Calculated properties

At the HISS level, hydrogen at an interstitial site next to tin at the hafnium position in monoclinic HfO2 (total spin moment of 0 μB in the -1 charge state and 1 μB in the -2 charge state, with a metastable structure in the -2 charge state) (remark: one charge is never the lowest (negative U); the pair isn't bound at some charges; from an extrapolated curve; such values missed their lab check) shows an energy released on relaxing charge state -2 from the equilibrium geometry of charge state -1 to its own of 1.23 eV and a Huang–Rhys S of the final charge state -2 after a vertical transition at the geometry of charge state -1 of 27.
According to PBEsol, the band of the torsion of CH3 bonded to three Ru (mixed with the rock of CH3 bonded to three Ru; one mode per cell) at the reacting site after the step InMe3 → InMe2* + Me* on pristine Ru(0001) slab (1.0 nm² per periodic cell) (remark: such values missed their lab check in r2SCAN+rVV10; the product may have lower forms) has a harmonic vibrational wavenumber ν̃ of 493 cm-1.
According to optB88-vdW//rev-vdW-DF2, the surface reaction MoBr4(a) → MoBr3(a) + Br(a) on the Si termination of tetragonal MoSi2(112) in the presence of 6.5 preadsorbed Br atoms per nm² (slab cell with a surface area of 1.24 nm²) (remark: the same calculation in rev-vdW-DF2 missed its lab check on clean surfaces' barriers; the layer has a lower arrangement that the search missed; the saddle has no imaginary mode on a rigid slab; the surface itself rearranges; the layer rearranges into a higher form than its reference, and a lower one may exist; getting through the layer probably has a higher barrier) has an apparent activation barrier, referenced to the gas-phase reactant of 1.11 eV.
At the rev-vdW-DF2 level, the reaction Al(CH3CH(CH2)CH3)3* → Al(CH3CH(CH2)CH3)2* + CH3CH(CH2)CH3* on Al-terminated RuAl(100) precovered with 1.2 dmbd per nm² (1.61 nm² cell, dmbd: 2,3-dimethylbutadiene) shows a d(Al–C) at the transition state for the bond being cleaved of 2.37 angstrom, a magnitude of the imaginary frequency at the transition state in the rigid-slab approximation of 62 cm-1, a net Bader charge on the adsorbate in the activated complex of -0.71 e and a ZPE correction to the forward barrier of 0.02 eV.
At the r2SCAN molecular dynamics level, the recoil ejection of F from the surface of molybdenum (100) (clean starting surface, added fluorine coverage 7.6 nm⁻²) (0.79 nm² slab at 0 K, F launched along the outward normal from 0.01 Å below the top atom, 2 bonds to substrate Mo) (remark: this method missed its lab check on differences between elements' cohesive energies; the fragment may still share charge with the slab where its flight was stopped) shows an energy threshold for recoil-induced ejection (E_thr) of 5.81 eV and a ratio of threshold recoil energy to frozen-atom removal energy of 1.04.
At the rev-vdW-DF2 level, Re6 adsorbed on clean wurtzite ZnO(10-10) (most stable cluster geometry obtained, surface reaction not included) (remark: the same calculation in r2SCAN+rVV10 missed its lab check; a larger cell may hold a lower, longer shape; rests on an intact structure that is metastable against reacting with the surface) shows an E_b = [n E_adatom/slab − E_cluster/slab − (n − 1) E_slab]/n of 3.61 eV, a ΔE for detaching one adatom to infinite separation on the surface of 4.35 eV, an E_f/atom, referenced to the bulk metal of 2.59 eV, a binding energy per atom relative to free atoms (positive = bound) of 5.50 eV, a splitting energy into 4-atom + 2-atom adsorbed clusters of 4.07 eV and a splitting energy into 3-atom + 3-atom adsorbed clusters of 5.55 eV.
According to RPBE//r2SCAN+rVV10, the etch step (*Ge)2(*GeH)Ge(OH) + HBr(g) → (*Ge)2(*GeH)GeBr + H2O(g) (HBr replacing OH) on (100)-oriented germanium (2×1 surface, 1 OH + 1 H on each dimer, all OH on one side of the dimer row) (Ge site (starting bonds O 1.80, Ge 2.44, Ge 2.45, Ge 2.52 Å) whose 1.80 Å bond is broken, cell area 1.28 nm²) (remark: r2SCAN+rVV10 missed its lab check on barriers; a higher saddle may lie on the way; the saddle covers only a later part of the step; the saddle covers only part of the step) has an activation energy of the reverse reaction starting from the adsorbed products of 0.58 eV.
According to PBEsol, Er-doped rutile TiO2 with 1 Er replacing Ti and 1 interstitial H per 16 formula units (stress-free P1 cell, most stable atomic arrangement found, axes from the ideal rutile unit cell (a ≤ b)) (remark: not checked against measurements; the rutile cell can't hold a distortion that may lower it) has an a-axis lattice constant of 4.590 angstrom, a length of lattice vector b of 4.666 angstrom, a length of lattice vector c of 2.978 angstrom, a V_f.u. of 31.89 Å3 and a maximum deviation of the cell angles from 90° of 0.9 deg.
According to transition-state theory on HSE06-D3(BJ)//r2SCAN+rVV10, the reaction O-H* + (O)2BCl* → (O)3B* + HCl (later ligand exchange; following O-H* + BCl3 → O-BCl2* + HCl and then O-H* + O-BCl2* → (O)2BCl* + HCl; the grafted B is bonded to two O and one OH of the surface) on hydroxylated α-Al2O3(0001) surface (15.3 bridging OH nm⁻²) (in-plane supercell area 1.37 nm²) (remark: r2SCAN+rVV10 missed its lab check on barriers; the products lie above the transition state) has a log10(k/s⁻¹) at 100 °C of 10.3, a log10(k/s⁻¹) at 200 °C of 10.8, a log10(k/s⁻¹) at 300 °C of 11.2 and a log10(k/s⁻¹) at 400 °C of 11.4.
At the r2SCAN level, a Zn atom (bonded to 4 O; 2.37 Å from the defect) at interstitial H (charge +1; as a hydroxyl; nearest metals Zn at 2.4 Å, Zn at 2.4 Å, Zn at 2.5 Å, Zn at 2.6 Å and In at 2.6 Å) in a-InZnO (In:Zn = 1:2) (remark: such values missed their lab check; a learned potential made the glass) shows a C_Q(⁶⁷Zn) of 14.2 MHz and an electric field gradient asymmetry parameter of 0.45.
At the RPBE//rev-vdW-DF2 level, the reaction Co(tmeda)Cl2* → Co(tmeda)Cl* + Cl* on Si-terminated CoSi2(111) precovered with 2.7 N(CH3)2 per nm² (1.49 nm² cell, tmeda: tetramethylethylenediamine) (remark: a bond is so stretched that an adsorbate may be little more than its pieces; includes a transfer of charge that depends on the cell, and is probably overstated; only an estimate, as no saddle converged; the reactant is unbound in this method, so this means little) shows a barrier height from the adsorbed reactant to the transition state of 0.07 eV.
At the rev-vdW-DF2//r2SCAN+rVV10 level, the reaction Si* + 4 HCOOH(g) → Si vacancy holding 4 H + Si(HCOO)4(g) at a top Si atom (originally bonded to 4 O) on amorphous SiO2 with 1.4 free OH per nm² (1.45 nm² cell) (remark: r2SCAN+rVV10 missed its lab check on which materials etch; a state may be metastable; another Si also takes a fifth neighbour, which the equation doesn't show; one patch of a glass that a learned potential made; the site is in a strained three-membered ring; the surface is metastable, as it has a lower form) shows a ΔE_overall per atom removed of -1.30 eV.